crystal	system	functional	remark	result
nitrogen-on-oxygen substitutional defect in InGaZnO4 (amorphous, low density, 5.53 g/cm³)	O site, original bond lengths 1.83 Å (Ga), 1.98 Å (Zn), 2.16 Å (In), 2.49 Å (Zn)	r²SCAN	a learned potential made the glass; not checked against measurements, and a related check on crystals missed; a single hole may be bound too weakly; one site in one model	effective correlation energy U_eff 0.94 eV
one N atom replacing one O atom in amorphous In-Ga oxide (In:Ga atomic ratio 1:2)	O site, original bond lengths 1.83 Å (Ga), 2.06 Å (In), 2.15 Å (In)	DD-PBE0	a learned potential made the glass; not checked against measurements, and a related check on crystals missed; a single hole may be bound too weakly; one site in one model	effective correlation energy U_eff -1.05 eV
undercoordinated Si atom with three O neighbours near the interface in model 4 of SiO2 on Si(001)	3.8 Å deep in a-SiO2, measured from interface 1	TASK	one site in one model; the same calculation in HSE06 missed its lab check	effective Hubbard correlation energy U of the defect at charge 0 1.28 eV
interstitial O in amorphous Ga-Zn-O with an Ga/Zn atomic ratio of 1/1	site where it relaxes to a peroxide ion in the 0 charge state, with one O coordinated to Zn at 1.96 and 1.98 Å and the other to Ga at 1.91 Å and Zn at 2.17 Å	HSE06	a learned potential made the glass; not checked against measurements, and a related check on crystals missed; a single hole may be bound too weakly; one site in one model	effective correlation energy U_eff -0.54 eV
interstitial H near the interface of Al2O3 on As-terminated In0.5Ga0.5As(001)	As-terminated lower (001) surface of In0.5Ga0.5As adjoining Al2O3 (interface 2), 1.3 Å into In0.5Ga0.5As, attached to 1 As when the charge is +1 and 1 As when it is -1	r²SCAN	one site in one model; not converged with the cell's size; a charge may be bound only by the small cell; the same calculation in HSE06 missed its lab check	effective Hubbard correlation energy U of the defect at charge 0 -0.17 eV
one N atom replacing one O atom in amorphous In-Zn oxide (In:Zn atomic ratio 5:1)	at an O site with original In–O bond lengths of 2.04, 2.11 and 2.15 Å	HSE06 (relaxed in HSE06)	a learned potential made the glass; not checked against measurements, and a related check on crystals missed; one site in one model	effective correlation energy U_eff 0.61 eV
O_i near the a-Al2O3/a-InGa3Zn2O8 interface	0.9 Å into the amorphous InGa3Zn2O8 from interface 2, bonded to 1 Al + 1 In + 1 O at charge +2, bonded to 1 Ga + 1 In + 1 Zn at charge -2	HSE06	one site in one model; includes a wider rearrangement of the stack; the defect moves or rebonds away from this site; not converged with the cell's size; its depth differs with its charge; this method missed its lab check	effective Hubbard correlation energy U of the defect at charge 0 1.42 eV; effective Hubbard correlation energy U of the defect at charge -1 -0.92 eV
H_i near the a-HfO2/a-InGaZn4O7 interface	2.7 Å from interface 1 in a-HfO2, bonded to 1 O for q = +1 and to 1 Ga + 1 Zn for q = -1	TASK	one site in one model; its depth differs with its charge; the same calculation in HSE06 missed its lab check	effective Hubbard correlation energy U of the defect at charge 0 -4.70 eV
V_O near an interface of Hf0.5Zr0.5O2/SiO2/Si(001)	4.7 Å into the amorphous Hf0.5Zr0.5O2 from interface 3, the second interface of SiO2 with Hf0.5Zr0.5O2, at a site bonded to 2 Hf + 1 Zr	HSE06	one site in one model; includes a wider rearrangement of the stack; not converged with the cell's size; a lower structure may be missing; this method missed its lab check	effective Hubbard correlation energy U of the defect at charge +1 -0.77 eV
nitrogen substituting for oxygen in amorphous indium gallium zinc oxide (In:Ga:Zn = 1:1:2)	O site, originally CN = 3 with r(O–Ga) = 1.80, 1.88 Å and r(O–Zn) = 1.96 Å	r²SCAN	a learned potential made the glass; not checked against measurements, and a related check on crystals missed; a single hole may be bound too weakly; one site in one model	effective correlation energy U_eff 0.68 eV
interface-adjacent O vacancy in the SiO2/4H-SiC(1-100) heterostructure	interface 2, depth 2.6 Å into a-SiO2, 2 silicon neighbors	HSE06	one site in one model; this method missed its lab check	effective Hubbard correlation energy U of the defect at charge +1 -0.71 eV
peroxide O-O bond arising from self-trapping of holes (net charge +2) in the amorphous Ga2O3 network	on atoms within a few Å of an O site at the top of the valence band, originally bonded to Ga at 1.84 Å, Ga at 1.90 Å	HSE06	a learned potential made the glass; not checked against measurements, and a related check on crystals missed; a single hole may be bound too weakly; one site in one model; includes a lasting rearrangement of the glass	effective correlation energy U_eff -0.09 eV
nitrogen substituting for oxygen in amorphous indium gallium zinc oxide (In:Ga:Zn = 3:2:1)	at an O site with original Ga–O bonds of 1.85 and 1.97 Å and In–O bonds of 2.25 and 2.63 Å	HSE06 (relaxed in HSE06)	a learned potential made the glass; not checked against measurements, and a related check on crystals missed; one site in one model; includes a lasting rearrangement of the glass	effective correlation energy U_eff -0.05 eV
a Ga vacancy near the interface of Al2O3 on GaN(0001)	0.8 Å into the GaN from interface 1, the Ga face, (0001), of GaN against Al2O3, at a site bonded to 3 N + 1 O	HSE06	one site in one model; the defect moves or rebonds away from this site; includes a wider rearrangement of the stack; not converged with the cell's size; this method missed its lab check	effective Hubbard correlation energy U of the defect at charge +3 1.35 eV; effective Hubbard correlation energy U of the defect at charge +2 0.39 eV
N on O's site in amorphous In-Ga-Zn oxide (In:Ga:Zn = 3:1:1)	at an O site originally bonded to In at 2.10 Å, In at 2.18 Å, In at 2.23 Å, In at 2.40 Å	HSE06	a learned potential made the glass; not checked against measurements, and a related check on crystals missed; a single hole may be bound too weakly; one site in one model	effective correlation energy U_eff 0.16 eV
one N atom replacing one O atom in amorphous In-Zn oxide (In:Zn atomic ratio 1:5)	at an O site with original Zn–O bond lengths of 1.95, 1.96, 1.96 and 2.01 Å	DD-PBE0	a learned potential made the glass; not checked against measurements, and a related check on crystals missed; a single hole may be bound too weakly; one site in one model	effective correlation energy U_eff -0.46 eV